First-principles data

According to PBEsol, Pca2₁ Hf₀.₅Zr₀.₅O₂ with Sc on 6.25% and Ta on 6.25% of the cation sites (zero stress, one Hf₁₄Zr₁₄Sc₂Ta₂O₆₄ SQS supercell, best unconstrained minimum-energy path found for switching 32 f.u.) (remark: not checked against measurements) has an activation barrier for ferroelectric switching of 54.0 meV per formula unit.
According to HSE06 on r2SCAN+rVV10 geometries, polar orthorhombic (Pca21) HfO2 with Ba on 3.12% of the cation sites and compensating vacancies on 1.56% of the O sites ((111) film at 0% biaxial strain, one quasi-random Hf31BaO63 cell, uniform polarization reversal through the tetragonal structure) (remark: not checked against measurements; the tetragonal structure is distorted) has an activation barrier for ferroelectric switching of 69.0 meV per formula unit.
At the PBEsol level, polar orthorhombic ZrO₂ (space group 29) with cation-site In at 12.5% and compensating O vacancies on 3.12% of the O sublattice (zero stress, one Zr₂₈In₄O₆₂ SQS supercell, best unconstrained minimum-energy path found for switching 32 f.u.) (remark: not checked against measurements) shows an activation barrier for ferroelectric switching of 28.4 meV per formula unit.
At the LDA level, polar orthorhombic Hf₀.₅Zr₀.₅O₂ (space group 29) with cation-site La at 6.25% and compensating O vacancies on 1.56% of the O sublattice (film orientation (001), biaxial strain -2%, one Hf₁₅Zr₁₅La₂O₆₃ SQS, switching path: uniform, polar ↔ spacer layer swap) (remark: not checked against measurements) shows an activation barrier for ferroelectric switching of 50.4 meV per formula unit, an energy of the switched state referenced to the as-built state, dopants staying on the same sites of 39.9 meV per formula unit and a P_s = ΔP/2 along the c axis of 52.8 μC/cm².
At the PBEsol level, AlN (wurtzite), Gd content 8.33% of cation sites ((0001) film biaxially strained by +3%, one Al₄₄Gd₄N₄₈ SQS, P reversal in 48 f.u., lowest path found, path unconstrained) (remark: not checked against measurements) shows an activation barrier for ferroelectric switching of 59.9 meV per formula unit.
According to LDA, AlN (wurtzite), Mg content 12.5% and Sn content 12.5% of cation sites (zero stress, one Al₃₆Mg₆Sn₆N₄₈ SQS supercell, best unconstrained minimum-energy path found for switching 48 f.u.) (remark: not checked against measurements) has an activation barrier for ferroelectric switching of 75.8 meV per formula unit.
According to r²SCAN, polar orthorhombic HfO₂ (space group 29) with cation-site Ba at 9.38% and compensating O vacancies on 4.69% of the O sublattice (zero stress, one Hf₂₉Ba₃O₆₁ SQS supercell, best unconstrained minimum-energy path found for switching 32 f.u.) (remark: not checked against measurements; a more distorted form of the stress-free polar phase is lower) has an activation barrier for ferroelectric switching of 3.4 meV per formula unit.
At the r²SCAN level, GaN (wurtzite), Ca content 16.7% and Hf content 16.7% of cation sites (zero external stress, single Ga₃₂Ca₈Hf₈N₄₈ SQS cell, concerted ferroelectric switching via layered hexagonal geometry) (remark: not checked against measurements) shows an activation barrier for ferroelectric switching of 249.2 meV per formula unit, an energy of the switched state referenced to the as-built state, dopants staying on the same sites of -1.6 meV per formula unit and a P_s = ΔP/2 along the c axis of 114.2 μC/cm².
At the PBEsol level, Al₀.₆₇Sc₀.₃₃N (wurtzite), La content 16.7% of cation sites (zero external stress, single Al₂₄Sc₁₆La₈N₄₈ SQS cell, concerted ferroelectric switching via layered hexagonal geometry) (remark: not checked against measurements) shows an activation barrier for ferroelectric switching of 115.5 meV per formula unit, an energy of the switched state referenced to the as-built state, dopants staying on the same sites of 1.6 meV per formula unit and a P_s = ΔP/2 along the c axis of 94.3 μC/cm².
At the r²SCAN level, polar orthorhombic HfO₂ (space group 29) with cation-site Sr at 3.12% and compensating O vacancies on 1.56% of the O sublattice ((111)-oriented film at -2% epitaxial strain, biaxial, one Hf₃₁SrO₆₃ special quasirandom structure, uniform switching through the t-phase) (remark: not checked against measurements; the tetragonal structure is distorted) shows an activation barrier for ferroelectric switching of 56.9 meV per formula unit, an energy of the switched state referenced to the as-built state, dopants staying on the same sites of 39.8 meV per formula unit and a P_s = ΔP/2 along the c axis of 51.2 μC/cm².
At the LDA level, polar orthorhombic Hf₀.₅Zr₀.₅O₂ (space group 29) with cation-site Y at 6.25% and compensating O vacancies on 1.56% of the O sublattice ((001) film biaxially strained by 0%, one Hf₁₅Zr₁₅Y₂O₆₃ SQS, P reversal in 32 f.u., lowest path found, path unconstrained) (remark: not checked against measurements; the path passes a structure below both polar states) shows an activation barrier for ferroelectric switching of 34.0 meV per formula unit.
According to PBEsol, wurtzite GaN with Zn on 16.7% of the cation sites and Hf on 16.7% of the cation sites (stress-free, one quasi-random Ga32Zn8Hf8N48 cell, uniform polarization reversal through the layered hexagonal structure) (remark: not checked against measurements) has an activation barrier for ferroelectric switching of 265.5 meV per formula unit, an energy of the switched state referenced to the as-built state, dopants staying on the same sites of -3.9 meV per formula unit and a P_s = ΔP/2 along the c axis of 123.2 μC/cm².